DFT-r2SCAN gives VRhGe in #62 (non-spin-polarized) a formation energy of -0.4 eV atom⁻¹.

DFT-r2SCAN gives calcite-type VBO<sub>3</sub> a density ρ of 4.07 g cm⁻³, a ΔE vs. competing phases of -13 meV atom⁻¹ and a cohesive energy (E<sub>coh</sub>) of 6.52 eV atom⁻¹.